DFT results

## polar Pca2_1 Hf₀.₅Zr₀.₅O₂(001) slab between the N faces of two TiN(111) electrodes shorted together, 8 cation planes thick, ordered alloy, rock-salt TiN strained to fit the film, abrupt single-domain model, polarization counted from cubic fluorite, planes counted from the interface that the polarization points away from
r2SCAN+rVV10 results
remark: not checked against measurements; an electrode reconstructed
plane-resolved DOS at E = E_F in cation plane no. 7: 0.00029 per eV per cation
plane-resolved DOS at E = E_F in cation plane no. 8: 0.0041 per eV per cation